{"compound": "PdCl2", "space_group": "Immm", "method": "r²SCAN+rVV10", "magnetic moment [μB/atom]": 0.00}
{"compound": "Li₂LaIn", "space_group": "F4̄3m, #216", "method": "r2SCAN", "magnetic moment [μB/atom]": 0.00}
{"compound": "SrMg₂Ag₂", "space_group": "I4/mmm, #139", "method": "r2SCAN", "magnetic moment [μB/atom]": 0.00}
{"compound": "Li3LaI6", "space_group": "C2/m", "method": "r²SCAN+rVV10", "magnetic moment [μB/atom]": 0.00}